Simulation summary

HfO2:(Mg,Mo) in the polar Pca2₁ phase, on 3.12% and 3.12% of cation sites respectively, zero stress, single Hf30MgMoO64 SQS cell, homogeneous polarization switching with polar and spacer layers interchanged
functional: DFT-r2SCAN
remark: not checked against measurements; another path to the same state is lower
switching barrier: 43.8 meV per formula unit

amorphous oxide of In and Zn in the atomic ratio 1:3, O atom (neighbours Zn at 1.96 Å (which has 4 O), Zn at 2.05 Å (4 O), Zn at 2.09 Å (4 O), In at 2.16 Å (6 O)), defect-free, melt-quenched sample 6, broadened by 1 eV, energy scale aligned to the experimental peak of ZnO
functional: LAK with a full core hole on r2SCAN geometries
remark: such values missed their lab check; a learned potential made the glass
onset of the O K-edge absorption (where the cross-section reaches 0.25 Mb): 531.72 eV
centroid of the O K-edge absorption (over 528 to 548 eV): 538.37 eV
peak energy of the O K-edge absorption (1st of 3 peaks): 534.2 eV
peak energy of the O K-edge absorption (2nd of 3 peaks): 538.9 eV
peak energy of the O K-edge absorption (3rd of 3 peaks): 542.6 eV

amorphous oxide with a metal composition of In:Ga:Zn = 10:1:1, O atom (bonded to 4 In at 2.05 to 2.28 Å), non-defective cell, melt-quench realization 7
functional: LAK on r2SCAN geometries
remark: such values missed their lab check; a learned potential made the glass
quadrupole coupling C_Q of ¹⁷O: -2.99 MHz

cristobalite-like GeSe2 in I-42d, Ru atom occupying a Ge lattice site (Ru(Ge))
functional: DD-RSH-CAM
remark: less sure for a partly filled d or f shell; a lower state may be missing
transition level above valence band (0/-1): 1.54 eV
transition level below conduction band (0/-1): 1.31 eV
transition level above valence band (-1/-3): 2.39 eV
transition level below conduction band (-1/-3): 0.46 eV

hexagonal La2O3, Cu atom occupying a La lattice site (Cu(La)), overall spin moment 1 μB when the defect charge is -1, 0 μB when it is -2
functional: DFT-r2SCAN
remark: it has rearranged away from the named sites; this method missed its lab check
transition level above valence band (-1/-2): 1.84 eV
transition level below conduction band (-1/-2): 2.39 eV

4H-SiC, Mg–B defect pair (Mg(Si)–B(C)), cubic-like C and Si lattice sites, q = +1: m_tot = 2 μ_B, q = 0: m_tot = 1 μ_B, metastable geometry used for q = 0
functional: DD-r2SCAN
remark: one charge is never the lowest (negative U); such values missed their lab check
relaxation energy (charge +1, from the geometry of charge 0): 0.39 eV
Huang Rhys factor (charge +1, from the geometry of charge 0): 6.9
effective phonon energy (charge +1, along the +1/0 configuration coordinate): 49 meV
relaxation energy (charge 0, from the geometry of charge +1): 0.36 eV
Huang Rhys factor (charge 0, from the geometry of charge +1): 6.5
effective phonon energy (charge 0, along the +1/0 configuration coordinate): 48 meV

α-Al2O3 in R-3c, Tc on Al's site, net spin 2 μB at charge 0 and 1 μB at charge -1
functional: HISS
remark: such values missed their lab check
vertical emission energy if radiative (electron capture at charge 0): 2.23 eV
vertical photoionization energy (electron release from charge -1): 4.51 eV
vertical emission energy if radiative (hole capture at charge -1): 4.94 eV
vertical photoionization energy (hole release from charge 0): 7.21 eV

gas-phase ligand exchange Ir(hfac)(CO)2 + BH3 → IrH(CO)2 + BH2OC(CF3)(CHC(CF3)(O)), hfac: hexafluoroacetylacetonate
functional: ωB97M-V//ωB97X-D3(BJ)
remark: not checked against measurements
reaction enthalpy at 298 K: 32.2 kJ/mol
Gibbs energy of reaction at 100 °C and 1 bar: 14.1 kJ/mol
Gibbs energy of reaction at 200 °C and 1 bar: 8.6 kJ/mol
Gibbs energy of reaction at 300 °C and 1 bar: 3.0 kJ/mol
Gibbs energy of reaction at 400 °C and 1 bar: -2.7 kJ/mol

MoO(C6H6)(ads) → MoO(ads) + C6H6(ads) on Mo(110)
functional: harmonic transition-state theory on r2SCAN+rVV10//rev-vdW-DF2
remark: the same calculation in rev-vdW-DF2 missed its lab check on barriers; an adsorbate's ring lies on the surface, and has nearly left its metal; the saddle has no imaginary mode on a rigid slab
log10 of the forward rate constant in s⁻¹ (200 °C): 5.5
log10 of the forward rate constant in s⁻¹ (300 °C): 6.8
log10 of the forward rate constant in s⁻¹ (400 °C): 7.6

adsorbed AlI3 on the Al/Ni-terminated (110) surface of NiAl at a cyclopentadienyl precoverage of 3.7 nm⁻², 1.64 nm² of surface per periodic cell
functional: rev-vdW-DF2
remark: an adsorbed state may be short-lived; it may split as it lands
longest Al-I bond length within the adsorbate: 2.64 Å

clean monoclinic ZrO2(001) surface, O atom (in ClMoO2; bonded to Mo, and to Zr of the surface; O-Mo 1.77 Å, O-surface Zr 2.20 Å) of reacted MoO2Cl2 (split into ClMoO2 (on O and Zr) and Cl (on Zr)), at a coverage of 0.93/nm²
functional: r2SCAN ΔSCF on r2SCAN+rVV10 geometries
remark: its lab check passed, but had no case like this; the surface is metastable, as it has a lower form; other products may be lower
core-level O 1s binding energy (from the vacuum level of the adsorbate-free surface, calibrated to one measured line): 536.17 eV
core-level O 1s binding-energy shift (relative to the substrate's own line): 0.49 eV
initial-state part of the O 1s shift (relative to the substrate's own line): 0.78 eV
final-state (screening) part of the O 1s shift (relative to the substrate's own line): -0.29 eV

GaN(10-10) passivated by one NH2 on each outermost Ga and one H on each outermost N, after replacing 2.0 NH2 per nm² by F, simulation cell with a 0.99 nm² cross-section parallel to the surface
functional: r2SCAN+rVV10
shift of the vacuum level from the unmodified surface (against the potential deep in the slab): 0.63 eV

amorphous In-Ga-Zn oxide (In:Ga:Zn = 3:2:1), In atom (bonded to 5 O; 3.91 Å from the defect) at an O vacancy holding two H (charge 0; as two H on metals; the missing O was bonded to 1 In, 1 Ga and 1 Zn; nearest metals Ga at 1.8 Å, Zn at 1.9 Å, In at 2.2 Å, Ga at 3.2 Å and Ga at 3.5 Å)
functional: LAK on r2SCAN geometries
remark: such values missed their lab check, which had only other elements; a learned potential made the glass
quadrupole coupling C_Q of ¹¹⁵In: -152 MHz

initially bare (100) surface of ZrN after replacing 1.2 N per nm² with 3 Cl each, simulation cell with a 0.84 nm² cross-section parallel to the surface
functional: rev-vdW-DF2//r2SCAN+rVV10
work function: 4.74 eV
change in work function from the unmodified surface: 2.02 eV

hydroxylated rutile SnO2(110) slab, 4.7 terminal OH and 4.7 μ-OH per nm², S atom (in SH; bonded to H, and to Sn of the surface; accepting 2 H bonds from O, donating an H bond to O) of the adsorbed product of the step OH* + H2S → SH* + H2O, at a coverage of 0.78/nm²
functional: r2SCAN ΔSCF on r2SCAN+rVV10 geometries
remark: its lab check passed, but had no case like this; the product may have lower forms
core-level S 2p3/2 binding energy (from the vacuum level of the adsorbate-free surface, calibrated to one measured line): 167.36 eV

InN(0001)-(2×2)-In_ad, clean surface, reaction NH3(g) → NH2* + H* (dissociative adsorption; NH2 goes to the In rest atom and H to the In adatom) at an adatom and the nearest rest atom (bare In and bare In), cell cross-section 1.30 nm² parallel to the surface
functional: RPBE//r2SCAN+rVV10
remark: r2SCAN+rVV10 missed its lab check on barriers; its electronic state is in doubt; the path was followed in a higher electronic state
transition-state energy (relative to the separated reactants): 0.76 eV
reverse barrier: 1.55 eV